{"formula": "I substituting for one Si atom at a depth of 0.3 Å in Ni/Si-terminated NiSi(111)", "case": "unit cell with b < a < c, I leaves the site during geometry optimization", "xc": "RPBE on rescaled rev-vdW-DF2 geometries", "remark": "the same calculation in rev-vdW-DF2 missed its lab check on pure metals", "E_sub (I from HI(g) − ½H2(g), Si to Si(s)) [eV]": -0.16, "ΔE_seg (this site minus the equivalent site at 4.9 Å depth) [eV]": -4.05}
{"formula": "F-substituted Mo(110) (one host atom replaced in the top layer)", "case": "relaxed F position: off-site", "xc": "BEEF-vdW on rescaled rev-vdW-DF2 geometries", "remark": "the same calculation in rev-vdW-DF2 missed its lab check on pure metals; metastable, as the impurity lies lower away from the site", "E_sub (F from HF(g) − ½H2(g), Mo to Mo(s)) [eV]": -0.20, "ΔE_seg (this site minus the equivalent site at 4.4 Å depth) [eV]": -4.03}
{"formula": "bare (0001) face of ruthenium", "case": "inhibitor layer of butyltrihydroxysilane (bound by Si(nBu)(OH)3 → SiC4H11O3* + ½ H2), in-plane cell area 1.57 nm²", "xc": "RPBE//r²SCAN+rVV10", "remark": "r2SCAN+rVV10 missed its lab check on layers' densities and losses", "reaction energy per additional molecule on increasing the coverage from 0 to 0.6 nm⁻² [eV]": 0.15, "reaction energy per additional molecule on increasing the coverage from 0.6 to 1.3 nm⁻² [eV]": 0.51, "reaction energy per additional molecule on increasing the coverage from 1.3 to 1.9 nm⁻² [eV]": -1.25, "reaction energy per additional molecule on increasing the coverage from 1.9 to 2.5 nm⁻² [eV]": 0.06, "reaction energy per additional molecule on increasing the coverage from 2.5 to 3.2 nm⁻² [eV]": 0.35, "reaction energy per additional molecule on increasing the coverage from 3.2 to 3.8 nm⁻² [eV]": -0.30}
{"formula": "amorphous InGaZnO4 (cooled at 270 K/ps)", "case": "Ga atom (bonded to 4 O; 3.78 Å from the defect) at interstitial H (charge -1; as H on metal; nearest metals Ga at 1.7 Å, In at 2.0 Å, In at 2.7 Å, Ga at 3.1 Å and Ga at 3.1 Å)", "xc": "r2SCAN meta-GGA", "remark": "such values missed their lab check; a learned potential made the glass; usually not the lowest form at this charge; the sign means little, as η is near 1", "C_Q(⁷¹Ga) [MHz]": 12.8, "asymmetry parameter η of the electric field gradient tensor": 0.95}
{"formula": "4H-carborundum", "case": "As replacing Si neighboring a vacancy on the C sublattice, charge-state-specific ground-state geometry", "xc": "HSE06 hybrid DFT", "remark": "not checked against measurements", "relaxation volume ΔV_rel of the +1 charge state, Fermi energy at the valence band edge [Å^3]": 1.1, "relaxation volume (charge state +1, electron reservoir at the CBM) [Å^3]": 1.5, "strain derivative of the defect formation energy, dE_f/dε, for biaxial tension in the (001) plane, q = +1, EF at the VBM [meV/%]": 129, "strain sensitivity of the charged-state formation energy at the VBM, q = +1, uniaxial tensile stress along [100], signed per unit tensile strain [meV/%]": 51}
{"formula": "SiO2(101) (α-cristobalite, single SiOH: 4.9 nm⁻²)", "case": "C atom (in C9H23HfN3; bonded to 3 H and N; C-N 1.46 Å) of the adsorbed product of the step O-Hf(NEtMe)3* + H → O-Hf(NEtMe)2(NMeCHMe)* + H2 (earlier: Hf(NEtMe)4 binds at O-H and loses NEtMe as HNEtMe), 0.61 nm⁻² coverage", "xc": "PBEsol ΔSCF on r²SCAN+rVV10 geometries", "remark": "its lab check passed, but had no case like this; the product may have lower forms", "C 1s BE (vs. E_vac of the adsorbate-free surface, one-point calibration to experiment) [eV]": 291.18}
{"formula": "germanium-alloyed rutile TiO2 containing 1 Ge in place of Ti per 8 formula units", "case": "(001) film, -2% biaxial strain, space group C2/m, ideal rutile axes with a ≤ b", "xc": "r²SCAN+rVV10", "remark": "this method missed its lab check; r2SCAN+rVV10 missed a lab check of how strain shifts anatase's soft mode; undoped rutile TiO2 comes out much too soft", "soft-mode wavenumber along a [1/cm]": 90, "soft-mode frequency along the b axis [1/cm]": 90, "soft phonon frequency for polarization along c [1/cm]": 113, "fractional soft-mode contribution to ε_ion along a": 0.10, "fractional soft-mode contribution to ε_ion along b": 0.10, "soft-mode fraction of the ionic dielectric constant along c": 0.29}
{"formula": "amorphous In-Ga mixed oxide with a molar In-to-Ga ratio of 2:1", "case": "In atom (bonded to 5 O and 1 H; to 6 O without the defect; 2.02 Å from the defect) at an O vacancy holding one H (charge -1; as H on metal; the missing O was bonded to 2 In and 1 Ga; nearest metals In at 1.8 Å, In at 2.2 Å, Ga at 2.9 Å, Ga at 3.2 Å and Ga at 3.2 Å)", "xc": "r2SCAN meta-GGA", "remark": "such values missed their lab check, which had only other elements; a learned potential made the glass; it may ionize in a larger cell; metals trap two of the electrons, and in HSE06 such forms are almost never as stable as charge +1", "¹¹⁵In quadrupolar coupling constant C_Q [MHz]": -231, "asymmetry parameter η of the electric field gradient tensor": 0.78}
{"formula": "bare (0001) β-Si3N4", "case": "C atom (in C3H9Si; bonded to 3 H and Si, and to Si of the surface) of the adsorbed product of the step SiMe3(NMe2) → SiMe3* + NMe2*, 0.67 nm⁻² coverage", "xc": "r²SCAN ΔSCF on r²SCAN+rVV10 geometries", "remark": "its lab check passed, but had no case like this; the surface is metastable, as it has a lower form; the product may have lower forms", "C 1s BE (vs. E_vac of the adsorbate-free surface, one-point calibration to experiment) [eV]": 290.42}
{"formula": "bare hexagonal La2O3(0001)", "case": "C atom (in C2H6N; bonded to 3 H and N, and to La of the surface; C-N 1.45 Å, C-surface La 3.11 Å) of the adsorbed product of the step Hf(NMe2)4 → Hf(NMe2)3* + NMe2*, coverage 0.83 per nm²", "xc": "r²SCAN on r²SCAN+rVV10 geometries", "remark": "the product may have lower forms; a little less sure, as it converged slowly", "Bader charge on core-ionised C, counting the hole's positive charge [e]": -0.77, "adsorbate Bader electron gain in the core-hole state (overstates charge transfer)": 0.16}
{"formula": "wurtzite AlN with In on 50% of the cation sites", "case": "stress-free, one quasi-random Al24In24N48 cell, single domain", "xc": "r²SCAN+rVV10", "frozen-ion piezoelectric stress coefficient e33 [C m⁻²]": -0.66, "e33^int [C m⁻²]": 1.98, "clamped-ion elastic stiffness constant c33 [GPa]": 392}
{"formula": "surface obtained from bare monoclinic HfO2(-111) by removing 0.8 O per nm² and filling the vacated sites with S", "case": "1.31 nm² slab cell", "xc": "r²SCAN+rVV10", "mean net atomic charge (Bader) before modification, surface Hf that gains 1 added S neighbours [e]": 2.69, "⟨q_Bader⟩ after modification, surface Hf coordinated by 1 added S [e]": 2.63, "mean d(Hf–O) of intact back bonds, pre-modification, surface Hf receiving 1 added S [Å]": 2.106, "mean Hf–O back-bond length after modification, intact back bonds of surface Hf bonded to 1 added S [Å]": 2.099}
{"formula": "GeAsSe", "sg": "Pnna, no. 52", "case": "Na interstitial defect", "xc": "r²SCAN+rVV10", "closest sodium–selenium distance, charge state +1 [Å]": 2.73}
{"formula": "diamond cubic Si", "sg": "Fd-3m", "case": "N on Si's site next to interstitial C, in its lowest form at each charge", "xc": "HSE06 hybrid DFT", "remark": "a charge isn't stable at this strain", "ε(0/-1) − E_VBM at +2% (001) biaxial strain, lowest-energy orientation [eV]": 0.814}
{"formula": "Sc(acac) adsorbed on Al/Sc-terminated Al3Sc(111)", "case": "acac: acetylacetonate", "xc": "r²SCAN+rVV10//rev-vdW-DF2", "remark": "the same calculation in rev-vdW-DF2 missed its lab check", "ΔE_form (ref. Sc(s), CH4(g), H2O(g), H2(g)) [eV]": 2.47}
{"formula": "reaction Nb(N(CH3)2)2* → Nb(CH3NCH2)(N(CH3)2)* + H* on Si-terminated NbSi2(10-12)", "xc": "optB88-vdW//rev-vdW-DF2", "remark": "this method puts whole depositions too far uphill", "reaction energy at infinite separation of the adsorbed species [eV]": -0.04}
{"formula": "cubic BAs", "sg": "F-43m", "case": "Hf on B's site, charge +1, Hf relaxed off the site, no free-carrier scattering", "xc": "r²SCAN + T-matrix and Boltzmann transport", "remark": "this method missed its lab check on dopants that give free carriers", "concentration of defects at which the phonon thermal conductivity at 300 K falls by 10% [cm^-3]": 2.7e+17, "concentration of defects at which the phonon thermal conductivity at 300 K falls by 50% [cm^-3]": 2.7e+18}
{"formula": "CHCCHCCF2* → CCCHCCF2* + H* on the Al-terminated θ-CuAl2(001) surface", "xc": "r²SCAN+rVV10//rev-vdW-DF2", "remark": "not checked against measurements", "reaction energy at infinite separation of the adsorbed species [eV]": 0.47}
{"formula": "copper (Cu)", "sg": "Fm-3m, no. 225", "case": "substrate-free layer, 0.72 nm thick, parallel to the (100) plane, thickness: 4 atomic layers, adsorbate: N (ordered, top side only), coverage: 7.8 atoms/nm²", "xc": "RPBE on rescaled r²SCAN geometries", "remark": "not checked against measurements", "surface binding energy per adsorbed N atom with respect to ½ N2 (negative if favourable, not ZPE-corrected) [eV]": 0.56}
{"formula": "exchange reaction TaF5(g) + Al(CH3)3(g) → Ta(CH3)F4(g) + Al(CH3)2F(g)", "xc": "transition-state theory with Eckart tunneling on PBE0-D3(BJ)//ωB97X-D3(BJ)", "remark": "not checked against measurements; in ωB97M-V at 300 °C it's limited by collisions, so only an upper bound; overstated, as the saddle lies below the reactants", "log10 of the bimolecular rate constant in cm³/(molecule·s) at 100 °C (high-pressure limit)": -9.5, "log10 of the bimolecular rate constant in cm³/(molecule·s) at 200 °C (high-pressure limit)": -9.5, "log10 of the bimolecular rate constant in cm³/(molecule·s) at 300 °C (high-pressure limit)": -9.6, "log10 of the bimolecular rate constant in cm³/(molecule·s) at 400 °C (high-pressure limit)": -9.9}
{"formula": "the third transition state in the aqueous cleavage of the Si-O bond of Si(OH)3-OSi(OH)3 (a cluster model of SiO2) by HF", "case": "3 further explicit waters, etchant at 1 mol/L, associative path; at this point: Si-O breaks", "xc": "ωB97M-V/SMD//B3LYP-D4", "WBI(Si–O_leaving)": 0.21, "IAO net charge q(Si) of the central atom [e]": 1.97, "net atomic charge of the leaving O from IAO population analysis [e]": -0.89}
{"formula": "interstitial O at the coincidence interface of RuAl(110) with Ti-terminated TiN(111)", "case": "1.64 nm² of interface per solute atom, surface cell ratio 13:21, relative rotation 11.3°, residual TiN strain 1.7% / -1.2%", "xc": "RPBE", "remark": "the same calculation in r2SCAN missed its lab check; an idealized interface, with no sites tried inside the TiN; the conductor would break within itself first", "change in ideal work of separation per segregant atom, Rice-Wang thermodynamic model, segregant on the TiN fracture surface (negative if embrittling) [eV]": -2.47}
{"formula": "α-aluminum(III) oxide", "sg": "R-3c, no. 167", "case": "interstitial O, charge -1, spin 1/2, about C2 symmetry, nucleus: O with 3 Al at 1.84 to 1.99 Å and 1 O at 1.86 Å, part of the defect and with the most spin, mean of 2 alike", "xc": "HSE06 hybrid DFT", "remark": "this charge is never the stable one", "oxygen-17 hyperfine interaction tensor eigenvalue closest to zero [MHz]": 23.2, "principal component of A(¹⁷O) with the second-largest magnitude [MHz]": 23.7, "¹⁷O A-tensor eigenvalue of largest magnitude [MHz]": -228, "core-polarization contribution to the ¹⁷O isotropic hyperfine coupling constant [MHz]": 71.0}
{"formula": "W", "sg": "Im-3m", "case": "interstitial I, under 1 bar of I2, if no compound forms", "xc": "RPBE on rescaled r²SCAN geometries", "remark": "not checked against measurements; the small cell strains the interstitial, raising its energy", "log₁₀ solubility of I (I/host atomic ratio) at 100 °C": -195.5, "log₁₀ solubility of I (I/host atomic ratio) at 400 °C": -110.4, "log₁₀ solubility of I (I/host atomic ratio) at 800 °C": -70.8}
{"formula": "ZrF4 in its bulk form", "sg": "C2/c", "case": "etch reaction ZrF4(s) + NH3(g) → ZrF3(NH2)(g) + HF(g)", "xc": "HSE06-D3(BJ)//r²SCAN+rVV10", "remark": "only r2SCAN+rVV10 has a lab check's verdict", "ΔE_rxn per atom removed (overall reaction) [eV]": 3.46}
{"formula": "hafnium(IV) silicate (HfSiO4)", "sg": "I41/amd, no. 141", "case": "Sb replacing Si", "xc": "HSE06 hybrid DFT", "remark": "a charge may not be stable; this method missed its lab check on levels", "ZPL energy for hole capture by the 0 charge state [eV]": 3.95, "E_rel (h⁺ capture at q = 0) [eV]": 1.75, "mean phonon energy Eph for capture of a hole by the 0 charge state [meV]": 58, "lower bound to the Huang-Rhys S factor for hole capture at a centre in charge state 0": 30.2, "crossing-point barrier for nonradiative multiphonon hole capture by the center in charge state 0 [eV]": 0.69, "luminescence band maximum for radiative capture of a hole by the defect with charge 0 [eV]": 2.20}
{"formula": "Ce-doped m-HfO2 (P21/c), 6.25 cat% Ce", "case": "in-plane cell vectors of the polar phase's (001) plane scaled by -2% biaxial strain, own orientation of lowest energy, one special quasi-random Hf30Ce2O64 cell", "xc": "HSE06 on r²SCAN+rVV10 geometries", "remark": "not checked against measurements", "energy relative to the polar o-phase (Pca2_1) film [meV per formula unit]": -41.1}
{"formula": "anatase TiO2 with 2 Zn for Ti and 2 O vacancies in 8 formula units", "case": "lowest arrangement found, stress-free, space group P21, the ideal anatase cell's axes a ≤ b, single domain at 0 K and fixed strain", "xc": "r²SCAN+rVV10 with PBEsol's Born charges and ε∞", "remark": "this method missed its lab check; the anatase cell is probably only metastable; the anatase cell is partly reconstructed", "effective dielectric constant along the b axis over a ±1 MV/cm field range": 24.1, "induced polarization ΔP along b at E = 1 MV/cm [μC/cm²]": 2.04, "stored energy density at 1 MV/cm along the b axis [J/cm³]": 1.02}
{"formula": "layered hexagonal (held flat) GaN with Y on 33.3% of the cation sites", "case": "clamped to the wurtzite phase's (0001) plane at -1% biaxial strain, one quasi-random Ga32Y16N48 cell", "xc": "DFT (PBEsol)", "remark": "not checked against measurements", "lattice parameter a [Å]": 3.363, "lattice constant c [Å]": 5.313}
{"formula": "amorphous In-Ga-Zn oxide (In:Ga:Zn = 3:1:2)", "case": "In atom (bonded to 7 O at 2.06 to 2.45 Å), defect-free, quenched sample 1", "xc": "LAK on r²SCAN geometries", "remark": "such values missed their lab check, which had only other elements; a learned potential made the glass", "¹¹⁵In quadrupolar coupling constant C_Q [MHz]": -285}
{"formula": "aqueous half-reaction [Fe(OH)(H2O)5]²⁺ + H⁺ + e⁻ ⇌ [Fe(H2O)6]²⁺", "xc": "LC-ωPBE-D3(BJ)/SMD//B3LYP-D4 with no outer waters", "remark": "the same calculation in ωB97M-V/SMD missed its lab check; the method's mean absolute error on like measurements is 0.44 V", "standard potential E° vs. SHE [V]": 1.55}
{"formula": "O vacancy with added 2 H near the interface of amorphous Al2O3 on β-Ga2O3(-201)", "case": "a-Al2O3 side of interface 1, d = 1.1 Å", "xc": "HSE06 hybrid DFT", "remark": "one site in one model; includes a wider rearrangement of the stack; not checked against measurements", "binding energy (positive if bound) relative to 2 free H atoms (Fermi level at the CBM of β-Ga2O3) [eV]": 3.97}